Q: What does r2SCAN+rVV10 give for the ligand transfer F* + AlCl(CH3)2 → CH3* + AlFCl(CH3), which hands CH3 to the added Zn atom (originally bonded to 5 F) on ZnF2(110) with a single extra ZnF2 formula unit (1.65 nm² cell) (remark: a surface atom is also pulled from its site)?
A: The length of the new C-Zn bond in the product is 1.91 Å.